Computed values

- SnSr3Ge2F18 [R32, No. 155]: r²SCAN mixing energy relative to SrSnF6 and SrGeF6 in the P312 structure -9.277 meV per atom